Computed values

According to optB88-vdW, monoclinic HfSn2SiO8 (P2/m) has a calculated band gap of 1.99 eV.

According to PBE+D3(BJ), GaAl3As3Sb (Cm) (+4.5% shear strain between [001] and [010]) has a calculated band gap of 0.75 eV.

According to DFT-PBE, orthorhombic HfSi2O6 (C222) has a calculated band gap of 4.99 eV.

According to HSE06@PBE, orthorhombic MgZn2Te3 (Pmm2) has a calculated band gap of 2.15 eV.